Calculations on *HCHO → *HCO + *H on Mo(110) predosed with chlorine to 8.9 atoms nm⁻² (1.12 nm² cell) with rev-vdW-DF2 (remark: this method missed its lab check on clean surfaces' barriers; the layer rearranges into a higher form than its reference, and a lower one may exist; any barrier to entering the layer is left out) yield a transition-state energy referenced to the vapor-phase reactant of -0.10 eV.